First-principles data

r2SCAN ΔSCF on HSE06 geometries gives an O atom (bonded to 1 Ga at 1.82 Å, 1 Hf at 2.01 Å and 1 In at 2.19 Å; 2.2 Å from the defect's centre; 0.9 Å into the amorphous InGaZnO4 from the interface) at an O vacancy (charge 0; 0.9 Å into the amorphous InGaZnO4 from the interface) in a stack of a-HfO2 on a-InGaZnO4 (remark: atoms' shifts narrowly missed their lab check; one small model of the interface) a ΔE_B(O 1s) referenced to the average line position inside the a-InGaZnO4 layer without the defect of -0.46 eV.
PBEsol ΔSCF on r2SCAN+rVV10 geometries predicts that an O atom (bonded to C, and to Ge of the surface) of intact adsorbed EtCOOH on Ge(100)-p(2×2) (clean, buckled dimers) (surface coverage 0.78 nm⁻²) (remark: not checked against measurements; less sure, as electrons probably drifted into a level that the hole pulls down) has an O 1s BE shift from gas-phase EtCO2H O bonded to C of -0.30 eV.
HSE06 ΔSCF on r2SCAN geometries gives an O atom (neighbours Ga at 1.93 Å (which has 4 O), In at 2.11 Å (5 O), In at 2.23 Å (5 O), In at 2.31 Å (6 O); 2.26 Å from the defect) at an O vacancy holding one H (charge +1; as H on metal; the missing O was bonded to 4 In; nearest metals In at 2.1 Å, In at 2.1 Å, In at 2.4 Å, In at 2.5 Å and Ga at 3.4 Å) in amorphous In-Ga mixed oxide with a molar In-to-Ga ratio of 2:1 (remark: not checked against measurements; a learned potential made the glass; without the cell's charged background, about 0.2 eV higher per unit of positive charge) an O 1s binding energy relative to the average for oxygen in the defect-free film of 0.42 eV.
PBEsol ΔSCF on HSE06 geometries predicts that an O atom (bonded to 2 Si at 1.60 to 1.66 Å with an angle of 136°; 3.3 Å from the defect's centre; 0.6 Å into the Si from the interface) at a Si dangling bond (backed by three Si, a model of the Pb1 centre) with P in place of the Si (charge 0; 0.6 Å into the Si from the interface) in a stack of Si(001) with an overlayer of SiO2 (remark: atoms' shifts narrowly missed their lab check; one small model of the interface; includes this model's interface dipole) has a ΔE_B(O 1s) referenced to the average line position inside the a-SiO2 layer without the defect of -1.44 eV, an initial-state component of the O 1s binding-energy shift, referenced to the average peak position inside the pristine a-SiO2 of -0.12 eV and a final-state contribution to the O 1s core-level shift relative to the mean line inside defect-free amorphous SiO2 of -1.32 eV.
r2SCAN ΔSCF predicts that an O atom (of a hydroxyl; neighbours In at 2.27 Å (which has 6 O), In at 2.31 Å (4 O), In at 2.32 Å (6 O); H at 0.983 Å; 0.98 Å from the defect) at interstitial H (charge -1; as a hydroxyl; nearest metals Zn at 2.4 Å, In at 2.6 Å, In at 2.7 Å, Zn at 2.8 Å and In at 2.9 Å) in amorphous In-Zn mixed oxide with a molar In-to-Zn ratio of 2:1 (remark: a learned potential made the glass; it may ionize in a larger cell; metals trap two of the electrons, and in HSE06 such forms are almost never as stable as charge +1; includes a lasting rearrangement of the glass; without the cell's charged background, about 0.2 eV higher per unit of positive charge) has an O 1s binding energy relative to the average for oxygen in the defect-free film of 1.26 eV.
LAK ΔSCF on r2SCAN geometries predicts that an O atom (of a hydroxyl; neighbours Zn at 2.01 Å (which has 5 O), Ga at 2.06 Å (6 O); H at 0.967 Å; 0.97 Å from the defect) at interstitial H (charge -1; as a hydroxyl; nearest metals Zn at 2.5 Å, Ga at 2.5 Å, Zn at 2.5 Å, Ga at 2.7 Å and Zn at 3.0 Å) in amorphous In-Ga-Zn-O (In:Ga:Zn = 1:3:6) (remark: a learned potential made the glass; metals trap two of the electrons, and in HSE06 such forms are almost never as stable as charge +1; includes a lasting rearrangement of the glass; without the cell's charged background, about 0.2 eV higher per unit of positive charge) has an O 1s binding energy relative to the average for oxygen in the defect-free film of 0.78 eV.
HSE06 ΔSCF on r2SCAN geometries predicts that a random atom in amorphous In-Ga-Zn oxide (In:Ga:Zn = 5:1:3) (defect-free) (remark: not checked against measurements; a learned potential made the glass) has an O 1s core-level binding energy shift relative to the O average in the defect-free film (maximum over 48 sites) of 0.81 eV, a 1-sigma scatter of the oxygen 1s core-electron binding energy shift (ΔCEBE) across 48 sites of 0.36 eV, an O 1s core-level binding energy shift relative to the O average in the defect-free film, averaged over the 6 sites bonded to 2 In and 1 Ga of 0.14 eV, an O 1s core-level binding energy shift relative to the O average in the defect-free film, averaged over the 5 sites bonded to 2 In and 1 Zn of -0.52 eV and an O 1s core-level binding energy shift relative to the O average in the defect-free film, averaged over the 10 sites bonded to 2 In and 2 Zn of 0.03 eV.
r2SCAN ΔSCF on HSE06 geometries predicts that an O atom (bonded to 3 Si at 1.79 to 1.80 Å; 4.9 Å from the defect's centre; 4.7 Å into the amorphous SiO2 from the interface) at an O vacancy (charge +2; 2.0 Å into the amorphous SiO2 from the interface) in a stack of monoclinic HfO2(001) film on an amorphous SiO2 substrate (remark: atoms' shifts narrowly missed their lab check; one small model of the interface; atoms move off their sites; includes this model's interface dipole) has an O 1s XPS chemical shift from the mean line inside the monoclinic HfO2 layer of the defect-free stack of 4.62 eV.
HSE06 ΔSCF on r2SCAN+rVV10 geometries predicts that an O atom (bonded to H and C, and to Hf of the surface; donating an H bond to O) of intact adsorbed EtOH on bare, unpassivated amorphous HfO2 (surface coverage 0.84 nm⁻²) (remark: not checked against measurements; one small patch, and a learned potential made the glass; at best metastable, as a reacted form is lower) has an O 1s XPS binding-energy shift relative to O bonded to H and C in gaseous ethanol of -0.89 eV.
r2SCAN ΔSCF predicts that an O atom (neighbours Ga at 1.91 Å (which has 5 O), Ga at 1.93 Å (5 O), In at 2.31 Å (5 O), In at 2.50 Å (6 O); 2.71 Å from the defect) at interstitial H (charge -1; as H on metal; nearest metals In at 1.8 Å, In at 2.1 Å, Ga at 2.7 Å, In at 3.2 Å and Ga at 3.4 Å) in amorphous In-Ga mixed oxide with a molar In-to-Ga ratio of 1:1 (remark: not checked against measurements; a learned potential made the glass; usually not the lowest form at this charge; includes a lasting rearrangement of the glass; without the cell's charged background, about 0.2 eV higher per unit of positive charge) has an O 1s binding energy relative to the average for oxygen in the defect-free film of -0.06 eV.
HSE06 ΔSCF predicts that an O atom (bonded to 1 H at 0.96 Å, 1 Si at 1.71 Å and 1 Al at 1.83 Å; bonded to the added H; 0.4 Å into the amorphous Al2O3 from the interface) at an O vacancy with added 2 H (charge +2; 0.4 Å into the amorphous Al2O3 from the interface) in a stack of a-Al2O3 on a-SiO2 (remark: atoms' shifts narrowly missed their lab check; one small model of the interface; includes a wider rearrangement of the stack) has a ΔE_B(O 1s) referenced to the average line position inside the a-Al2O3 layer without the defect of 3.34 eV.
HSE06 ΔSCF on r2SCAN geometries predicts that an O atom (neighbours Ga at 1.85 Å (which has 4 O), Zn at 2.08 Å (4 O), Zn at 2.15 Å (4 O), In at 2.17 Å (6 O); 2.29 Å from the defect) at an O vacancy holding one H (charge +1; as H on metal; the missing O was bonded to 1 Ga and 2 Zn; nearest metals Ga at 1.8 Å, Zn at 1.9 Å, Zn at 2.1 Å, Zn at 2.9 Å and Ga at 3.3 Å) in amorphous In-Ga-Zn-O (In:Ga:Zn = 2:1:3) (remark: not checked against measurements; a learned potential made the glass; without the cell's charged background, about 0.2 eV higher per unit of positive charge) has an O 1s binding energy relative to the average for oxygen in the defect-free film of 0.20 eV.
r2SCAN ΔSCF gives an O atom (neighbours In at 2.06 Å (which has 4 O), In at 2.09 Å (5 O), In at 2.10 Å (6 O); 2.94 Å from the defect) at an O vacancy with one H 2.6 Å away (charge -1; as H on metal; the missing O was bonded to 4 In; the metals nearest to the vacant site are In at 1.8 Å, In at 2.1 Å, In at 2.3 Å, In at 3.0 Å and In at 3.9 Å) in In2O3 (amorphous) (remark: not checked against measurements; a learned potential made the glass; it may ionize in a larger cell; metals trap two of the electrons, and in HSE06 such forms are almost never as stable as charge +1; without the cell's charged background, about 0.2 eV higher per unit of positive charge) an O 1s binding energy relative to the average for oxygen in the defect-free film of -0.13 eV.
r2SCAN ΔSCF on HSE06 geometries gives an O atom (bonded to 1 O at 1.45 Å and 2 Zn at 1.99 to 2.04 Å; bonded to the added O; 2.5 Å into the amorphous InGaZnO4 from the interface) at interstitial O (charge 0; 1.7 Å into the amorphous InGaZnO4 from the interface) in a stack of a-SiO2 on a-InGaZnO4 (remark: atoms' shifts narrowly missed their lab check; one small model of the interface) a ΔE_B(O 1s) referenced to the average line position inside the a-InGaZnO4 layer without the defect of 1.70 eV.
PBEsol ΔSCF on r2SCAN+rVV10 geometries predicts that an O atom (in C12H10Co2O6; bonded to C; one of 5 alike) of reacted dicobalt hexacarbonyl tert-butylacetylene (rearranged) on Mo(110)-(2×1) with 0.5 ML of O in threefold hollow sites (surface coverage 0.55 nm⁻²) (remark: not checked against measurements; other products may be lower) has a ΔE_B(O 1s) + Φ(adsorbate-free surface), relative to gaseous Co2(CO)6(HC≡CtBu), O bonded to C of -1.92 eV.
HSE06 ΔSCF on r2SCAN+rVV10 geometries predicts that an O atom (bonded to Ru) of intact adsorbed RuO4 on pristine hexagonal La2O3(0001) (surface coverage 0.83 nm⁻²) (remark: not checked against measurements; a little less sure, as it converged slowly) has a ΔBE(O 1s) vs. O bonded to Ru in RuO4(g) of -4.12 eV.
HSE06 ΔSCF on r2SCAN geometries gives an O atom (neighbours Ga at 1.91 Å (which has 5 O), In at 2.07 Å (5 O), In at 2.15 Å (7 O)) in amorphous In-Ga mixed oxide with a molar In-to-Ga ratio of 1:2 (no defects, quench #3) (remark: not checked against measurements; a learned potential made the glass) an O 1s binding energy relative to the average for oxygen in the defect-free film of -0.89 eV.
r2SCAN ΔSCF predicts that an O atom (neighbours In at 2.01 Å (which has 5 O), In at 2.05 Å (6 O), In at 2.24 Å (5 O); 3.49 Å from the defect) at an O vacancy holding one H (charge -1; as H on metal; the missing O was bonded to 3 In; nearest metals In at 2.0 Å, In at 2.1 Å, In at 2.3 Å, In at 3.1 Å and In at 3.3 Å) in amorphous In-Ga-Zn oxide (In:Ga:Zn = 4:1:1) (remark: not checked against measurements; a learned potential made the glass; metals trap two of the electrons, and in HSE06 such forms are almost never as stable as charge +1; includes a lasting rearrangement of the glass; without the cell's charged background, about 0.2 eV higher per unit of positive charge) has an O 1s binding energy relative to the average for oxygen in the defect-free film of -0.94 eV.
HSE06 ΔSCF on r2SCAN+rVV10 geometries predicts that an O atom (bonded to H and C, and to Ga of the surface; donating 2 H bonds to O) of intact adsorbed MeOH on hydroxylated β-Ga2O3(010), with 5.8 terminal OH and 5.8 bridging OH per nm² (coverage 0.73 per nm²) (remark: not checked against measurements) has a shift in oxygen 1s binding energy from that of oxygen bonded to hydrogen and carbon in methanol vapour of -0.38 eV.
PBEsol ΔSCF on r2SCAN geometries gives a substitutional La impurity at the Zr site complexed with a substitutional Nb impurity at the Zr site (La_{Zr}–Nb_{Zr}) in monoclinic zirconium oxide (charge 0, atom: O with 1 Nb at 1.88 Å, 1 Zr at 2.20 Å and 1 La at 2.32 Å, 1.9 Å from the defect) (remark: such values missed their lab check) an O 1s BE shift referenced to the same crystallographic site in the pristine host of 0.15 eV and an O 1s XPS chemical shift vs. the mean of all oxygen sites in the defect-free crystal of -0.07 eV.
LAK ΔSCF on r2SCAN geometries predicts that an O atom (neighbours Ga at 1.80 Å (which has 5 O), In at 2.13 Å (5 O), In at 2.25 Å (4 O); 3.41 Å from the defect) at an O vacancy with one H 3.9 Å away (charge -1; as H on metal; the missing O was bonded to 2 Ga and 1 Zn; the metals nearest to the vacant site are Ga at 1.3 Å, Ga at 2.1 Å, In at 2.1 Å, Ga at 3.3 Å and Ga at 3.4 Å) in amorphous In-Ga-Zn-O (In:Ga:Zn = 1:2:1) (remark: not checked against measurements; a learned potential made the glass; metals trap two of the electrons, and in HSE06 such forms are almost never as stable as charge +1; without the cell's charged background, about 0.2 eV higher per unit of positive charge) has an O 1s binding energy relative to the average for oxygen in the defect-free film of -1.03 eV.
PBEsol ΔSCF on HSE06 geometries predicts that an O atom (bonded to 1 H at 0.96 Å and 2 Hf at 2.13 to 2.18 Å; bonded to the added H; 2.3 Å into the amorphous HfO2 from the interface) at an O vacancy with added H (charge +1; 1.7 Å into the amorphous HfO2 from the interface) in a stack of HfO2 on Si(001) (remark: atoms' shifts narrowly missed their lab check; one small model of the interface; atoms move off their sites; the passivant doesn't stay bonded at the defect) has a ΔE_B(O 1s) referenced to the average line position inside the a-HfO2 layer without the defect of 1.62 eV, an initial-state component of the O 1s binding-energy shift, referenced to the average peak position inside the pristine a-HfO2 of 1.09 eV and a final-state contribution to the O 1s core-level shift relative to the mean line inside defect-free amorphous HfO2 of 0.53 eV.
HSE06 ΔSCF on r2SCAN geometries predicts that a substitutional Mg impurity at the Si site complexed with the Na interstitial (Mg_{Si}–Na_{i}) in quartz (silicon dioxide) in P3_221 (charge -1, atom: O with 1 Si at 1.56 Å, 1 Mg at 1.93 Å and 1 Na at 2.14 Å, 1.9 Å from the defect) (remark: such values missed their lab check) has an O 1s core-level binding energy shift from the defect-free crystal of -3.12 eV.
HSE06 ΔSCF on r2SCAN geometries gives an O atom (neighbours Ga at 1.82 Å (which has 4 O), Ga at 1.88 Å (4 O), Zn at 1.96 Å (3 O); 2.97 Å from the defect) at an O vacancy (charge 0; the missing O was bonded to 1 In and 2 Zn; nearest metals Zn at 1.8 Å, In at 1.8 Å, Zn at 1.8 Å, In at 3.4 Å and In at 3.4 Å) in amorphous In-Ga-Zn-O (In:Ga:Zn = 1:3:2) (remark: not checked against measurements; a learned potential made the glass) an O 1s binding energy relative to the average for oxygen in the defect-free film of 0.22 eV.
HSE06 ΔSCF on r2SCAN geometries gives an O atom (neighbours Ga at 1.93 Å (which has 5 O), Ga at 1.99 Å (5 O), In at 2.26 Å (6 O), In at 2.27 Å (6 O); 1.67 Å from the defect) at an O vacancy (charge +2; the missing O was bonded to 3 Ga; nearest metals Ga at 1.6 Å, Ga at 2.1 Å, Ga at 2.7 Å, Ga at 2.7 Å and In at 3.2 Å) in amorphous InGaZnO4 generated with a cooling rate of 3 K/ps (remark: not checked against measurements; a learned potential made the glass; includes a lasting rearrangement of the glass; without the cell's charged background, about 0.2 eV higher per unit of positive charge) an O 1s binding energy relative to the average for oxygen in the defect-free film of 0.04 eV.
HSE06 ΔSCF gives an O atom (bonded to 3 Al at 1.78 to 1.83 Å; 5.3 Å into the amorphous Al2O3 from the interface) in a stack of a-Al2O3 on a-InGaZnO4 (remark: atoms' shifts narrowly missed their lab check; one small model of the interface) an O 1s binding energy shift relative to the average inside the amorphous Al2O3 of 0.07 eV.
HSE06 ΔSCF gives an O atom (bonded to 1 Si at 1.60 Å and 1 Ga at 1.81 Å with an angle of 120°; 3.1 Å from the defect's centre; 1.0 Å into the amorphous SiO2 from the interface at the metal face (0001) of Al0.25Ga0.75N) at a Ga dangling bond (backed by three N) (charge -1; 0.2 Å into the Al0.25Ga0.75N from the interface at the metal face (0001) of Al0.25Ga0.75N) in a stack of SiO2 on the polar planes of Al0.25Ga0.75N (remark: atoms' shifts narrowly missed their lab check; one small model of the interface) a XPS binding-energy shift of O 1s from the same atom's defect-free value of -0.60 eV.
HSE06 ΔSCF on r2SCAN+rVV10 geometries gives an O atom (bonded to C, and to Si of the surface; one of 2 alike) of intact adsorbed CO2 on clean β-Si3N4(0001) surface (surface coverage 0.67 nm⁻²) (remark: not checked against measurements; the surface is metastable, as it has a lower form) a ΔBE(O 1s) vs. O bonded to C in CO2(g) of -2.35 eV.
r2SCAN ΔSCF gives an O atom (neighbours Ga at 1.80 Å (which has 4 O), Ga at 1.85 Å (4 O), Ga at 1.93 Å (5 O)) in amorphous In-Ga-Zn-O (In:Ga:Zn = 1:4:1) (no defects, quench #7) (remark: not checked against measurements; a learned potential made the glass) an O 1s binding energy relative to the average for oxygen in the defect-free film of 0.78 eV.
r2SCAN ΔSCF gives an O atom (bonded to 2 Ta at 1.90 to 2.05 Å with an angle of 130°; 1.8 Å from the defect's centre; 3.2 Å into the amorphous Ta2O5 from the electrode's outer plane) at an O vacancy (1.9 Å into the amorphous Ta2O5 from the electrode's outer plane) in a stack of amorphous Ta2O5 film with TiN(001) top and bottom electrodes and 5.2 × 10¹⁴ cm⁻² of extra oxygen (remark: atoms' shifts narrowly missed their lab check; one small model of the interface; a lower structure may be missing; the shift's zero is unsure by a few tenths of an eV) an O 1s XPS chemical shift from the mean binding energy 3–5.5 Å from the metal electrode in defect-free amorphous Ta2O5 of -0.25 eV.
PBEsol ΔSCF on HSE06+D3(BJ) geometries gives an O atom (bonded to 3 Hf at 2.04 to 2.23 Å; 4.4 Å from the defect's centre; 6.6 Å into the amorphous HfO2 from the interface) at an O vacancy (charge +2; 5.2 Å into the amorphous HfO2 from the interface) in a stack of amorphous HfO2 on monolayer WS2 (remark: atoms' shifts narrowly missed their lab check; one small model of the interface; includes a wider rearrangement of the stack) a XPS binding-energy shift of O 1s from the same atom's defect-free value of 0.75 eV, an O 1s ΔBE, initial-state part (with defect minus without, same atom) of 0.74 eV and an O 1s chemical shift due to final-state effects, relative to the same atom in the defect-free system of 0.01 eV.
r2SCAN ΔSCF on HSE06 geometries gives an O atom (bonded to 2 Si at 1.65 Å with an angle of 149°; 3.5 Å from the defect's centre; 0.2 Å into the Si from the interface) at an O vacancy (charge 0; 2.8 Å into the amorphous Al2O3 from the interface) in a stack of Si(001) with an overlayer of Al2O3 (remark: atoms' shifts narrowly missed their lab check; one small model of the interface) a XPS binding-energy shift of O 1s from the same atom's defect-free value of -0.09 eV.